Computed values

Within LAK on r2SCAN geometries, an O atom (bonded to 1 Ga and 3 Zn at 1.91 to 2.08 Å) in gallium zinc oxide (amorphous, 1 Ga per 5 Zn) (quenched structure 1, no defects) (remark: such values missed their lab check; a learned potential made the glass) is found to have a C_Q (e²qQ/h) of ¹⁷O of 1.95 MHz.
Within r2SCAN molecular dynamics, a recoiling Si atom in Si3N4 (β-Si3N4 structure, bonded to 4 N, 182-atom cell at 0 K, kicked about 3° off the line of one of its bonds, away from that neighbour, 68° from pointing at a bonded neighbour, 87° from the c axis, on a line that passes 1.4 Å from the N atom 4.8 Å ahead) is found to have a maximum PKA displacement at a recoil energy of 35.7 eV of 4.70 angstrom, a maximum PKA displacement at a recoil energy of 39.1 eV of 6.02 angstrom and a maximum PKA displacement at a recoil energy of 42.8 eV of 6.06 angstrom.
Within DFT-LDA, ZrO₂, tetragonal, S.G. P42/nmc, 6.25% of cation sites occupied by Ge (stress-free, Zr₃₀Ge₂O₆₄ SQS supercell, one configuration) (remark: the same calculation in r2SCAN+rVV10 missed its lab check) is found to have a relative energy (polar Pca2_1 phase = 0) of -33.2 meV per formula unit.
Within B3LYP-D4/C-PCM, aqueous SiF-O at a corner of the cube Si8O12, whose other corners bear H (before any attack on the bond shown by the dash) is found to have a d(Si–O) for the bond to the leaving group of 1.613 angstrom.
Within scalar-relativistic r2SCAN, an isolated pair of neutral Cu and Ta atoms (lowest electronic state found, spin-unrestricted) is found to have an expectation value of the total spin-squared operator S² at r = 1.4 Å of 6.04, an expectation value of the total spin-squared operator S² at r = 1.5 Å of 6.01, an expectation value of the total spin-squared operator S² at r = 1.6 Å of 6.02, an expectation value of the total spin-squared operator S² at r = 1.8 Å of 6.02, an expectation value of the total spin-squared operator S² at r = 2 Å of 6.02 and an expectation value of the total spin-squared operator S² at r = 2.2 Å of 6.02.
ZrNiP2 in P4/nmm (r2SCAN structure) was studied in DFT (PBEsol), where its resistivity–mean free path product for transport along a, constant-λ approximation equals 15.2 ×10⁻¹⁶ Ω m², its ρ₀λ product along c (constant mean free path approximation) equals 53.6 ×10⁻¹⁶ Ω m² and its product of bulk resistivity and electron mean free path ρ_0λ (constant λ, conductivity averaged over directions) equals 19.9 ×10⁻¹⁶ Ω m².
Within HSE06-D3(BJ)//r2SCAN+rVV10, the etch step Br2(g) → Br (on 1 Ga) + Br (on 1 N) (Br2 breaking its Br-Br bond) on GaN(101̄0) (clean surface) (A_cell = 0.99 nm²) is found to have a calculated energy gap E_g of the thin slab with its surface states prior to the reaction of 2.82 eV, a HOMO level of the slab before the etch step (E_vac = 0) of -6.32 eV, a lowest unoccupied level of the slab relative to the vacuum level before reaction of -3.50 eV, a calculated band gap of the thin slab at the transition state, including surface states of 2.73 eV and a calculated electronic band gap of the product-adsorbed thin slab, with surface states included of 2.31 eV.
Iron on a boron site at a coherent twin boundary (CTB) on (111) in BN in F4̄3m, #216 (ortho-twin, in the 0 charge state) was studied in PBEsol on r2SCAN geometries (remark: not checked against measurements; the reference site may not be converged; the guest's magnetic state differs between sites; this method finds another magnetic state), where its segregation energy at the site closest to the fault plane (negative = bound) equals 0.142 eV and its segregation energy at the lowest-energy site near the fault (negative = bound) equals 0.111 eV.
Within r2SCAN+rVV10, the reaction Mo(CO)6 → Mo(CO)5* + CO* (dissociative adsorption) on clean molybdenum (110) surface (in-plane supercell area 1.12 nm²) (remark: the saddle covers only a later part of the step) is found to have a R(Mo-C) in the transition-state geometry, bond broken of 2.81 angstrom and a ν_i(TS), lower bound of 102 cm-1.
Within r2SCAN + Boltzmann transport, Al-terminated L12 Al3Sc(100) with one adsorbed N atom per cell (surface unit cell of area 134 Å²) (remark: this method missed its lab check on pure metals) is found to have a surface diffuseness 1 − p (0 = fully specular) of 0.542, a resistivity increase due to surface scattering times film thickness, per surface, for thick films of 14.52 μΩ cm nm, an effective diffuse-scattering area per defect of 69.9 Å² and an excess ρ·t over the clean surface for a normalized defect density of 1 nm⁻² of 18.74 μΩ cm nm.
Within RPBE//rev-vdW-DF2, CH₃O(ads) → CH₃(ads) + O(ads) on CoSi(100) with mixed Co/Si termination is found to have an intrinsic activation energy of the surface step, from the adsorbed reactant of 1.57 eV.
Within PBEsol on rescaled r2SCAN geometries, a freestanding NW (wire axis ∥ [111], D = 0.49 nm) of Ta in Im3̄m, #229 (3 atoms in one repeat length) (remark: not checked against measurements) is found to have an energy ΔE above the bulk crystalline phase (T = 0 K) of 2.761 eV atom⁻¹ and an excess energy per unit nominal surface area at 0 K of 3.05 J m⁻².
the reaction Ru(dmbd)* → Ru* + dmbd* on Ru(10-11) (dmbd: 2,3-dimethylbutadiene) was studied in rev-vdW-DF2 (remark: this method missed its lab check; an earlier saddle may be higher), where its intrinsic activation energy of the surface step, from the adsorbed reactant equals 0.41 eV.
a parallel-aligned ZrSe₂ homobilayer with AbC/AbC registry (stacking order: bottom → top, anions: uppercase) was studied in rev-vdW-DF2 (remark: not checked against measurements; sensitive to the choice of valence shells), where its van der Waals gap (distance between facing atomic planes) equals 2.963 angstrom.
Within HSE06-D3//r2SCAN+rVV10, atomic F adsorbed on fluorinated rutile TiO2(110), with 5.2 terminal F and 5.2 bridging F per nm² (areal density of adsorbates: 0.87 nm⁻²) (remark: not checked against measurements; depends on the slab's thickness; the surface is metastable, as it has a lower form; a bond of the surface opens) is found to have an adsorption energy E_ads (negative = exothermic) of -1.68 eV and an E(adsorbate/surface) − E(surface) − ½E(F₂) of -0.90 eV.
the reaction 5/2 [Al(CH3)2Cl]2(g) + 1/2 [RhCl3]2(g) + 3 H2(g) → RhAl(s) + 4 Al(CH3)Cl2(g) + 6 CH4(g) was studied in rev-vdW-DF2 (remark: this method missed its lab check, putting depositions too far uphill), where its ZPE-uncorrected reaction energy (electronic energies only) equals -7.49 eV, its ΔG_rxn (200 °C, each gas at 1 bar) equals -9.70 eV, its ΔG_rxn (300 °C, each gas at 1 bar) equals -10.21 eV and its ΔG_rxn (400 °C, each gas at 1 bar) equals -10.70 eV.
Within transition-state theory on rev-vdW-DF2//r2SCAN+rVV10, the reaction HfCp(NMe2)3 → C11H22HfN3* + H* (by C-H scission; HfCp(NMe2)3 = (cyclopentadienyl)tris(dimethylamido)hafnium) at a full inhibitor layer of aniline (bound by aniline → C6H6N* + ½ H2; 2.0 per nm²), less one molecule per cell, on bare W(110) (1.48 nm² cell, gas at 10 Pa) (remark: not checked against measurements; an unconfirmed saddle; with estimated vibrations) is found to have an Arrhenius activation energy for reaction from the adsorbed state (250 °C) of 0.70 eV, a log10 of the rate constant from the adsorbed state in s⁻¹ at 250 °C of 6.4, a log10 of the backward rate constant (s⁻¹) at 250 °C of -7.7 and a log10 of the reactive sticking probability at 250 °C of 0.0.
Within r2SCAN ΔSCF on r2SCAN+rVV10 geometries, an F atom (in ClF2; bonded to Cl; F-Cl 1.64 Å) of reacted ClF3 (split into ClF2HO (with OH from the slab, with no bond to the surface) and F (on Si)) on (101) surface of α-cristobalite SiO₂ with a single-silanol density of 4.9 nm⁻² (adsorbed at an areal density of 0.61/nm²) (remark: its lab check passed, but had no case like this; other products may be lower; less sure, as electrons probably drifted into a level that the hole pulls down) is found to have a F 1s core-electron binding energy (CEBE) from the adsorbate-free substrate's vacuum level on a scale anchored to one measured line of 692.40 eV.
Within scalar-relativistic r2SCAN, the He + Os system (two neutral atoms in free space) (best candidate found for the electronic ground state) is found to have a HOMO level at 1.4 Å separation of -4.83 eV, a HOMO level at 1.5 Å separation of -4.81 eV, a HOMO level at 1.6 Å separation of -4.81 eV, a HOMO level at 1.8 Å separation of -4.71 eV, a HOMO level at 2 Å separation of -4.68 eV and a HOMO level at 2.2 Å separation of -4.72 eV.
Within transition-state theory on r2SCAN+rVV10 (no better than guessing on published processes), the initial uptake of MoOF4 with no inhibitor on bare Mo(110) vs. a-SiO₂ (4.1 OH/nm²) (P_prec = 10 Pa) (remark: this method missed its lab check on sticking probabilities; first steps on ideal surfaces, not a film's selectivity; one patch of a glass that a learned potential made; the slab has a lower form; this approach missed its lab check on selectivity; uptake on Mo(110) may be too high) is found to have a log10 of the uptake rate ratio of Mo(110) to SiO₂ at 250 °C of 0.0, a log10 of the uptake rate ratio of Mo(110) to SiO₂ at 400 °C of 0.5 and a log10 of the uptake rate ratio of Mo(110) to SiO₂ at 550 °C of 1.1.
Within rev-vdW-DF2//r2SCAN+rVV10, the reaction Hf* + 4 F* + 2 SiBr4(g) → Hf vacancy + HfF2Br2(g) + 2 SiFBr3(g) at a top Hf atom (originally bonded to 5 F and 1 O) on amorphous-phase HfO₂, θ(F) = 6.7 nm⁻² (1.19 nm² slab cell) (remark: r2SCAN+rVV10 missed its lab check on which materials etch; one patch of a glass that a learned potential made; the surface is metastable, as it has a lower form) is found to have a net reaction energy per atom removed of 2.88 eV.
the transition state of the gas-phase reaction MoOCl4 + Si(OCH3)(OSiH3)3 → MoO(OSi(OSiH3)3)Cl3 + CH3Cl (singlet path; second reactant: a molecular model of a methoxy group; surface modeled: silica) was studied in ωB97X-D3(BJ), where its length of the Mo-Cl bond being cleaved equals 2.58 angstrom, its Mayer bond order (MBO) of the Mo–Cl bond being broken equals 0.61, its length of the C-O bond being cleaved equals 2.14 angstrom, its Mayer bond order (MBO) of the C–O bond being broken equals 0.22, its d(Mo–O) of the forming bond equals 1.95 angstrom and its Mayer bond order of the developing molybdenum–oxygen bond equals 0.63.
Within B3LYP-D4/C-PCM, the aqueous cleavage of the Si-N bond of Si(NH2)F2-NHSiH3 (a cluster model of silicon nitride) by HF2⁻ (3 further explicit waters, etchant at 1 mol/L, associative path) (remark: this method missed its lab check; ωB97M-V's Si-N barriers are far below those from measured etch rates) is found to have a Gibbs energy change at 25 °C on going from the structure at the foot of the ωB97M-V barrier to the one at its top of 26.3 kJ/mol.
gaseous SbBr was studied in ωB97M-V//PBE0-D3(BJ), where its ground-state spin multiplicity equals 3.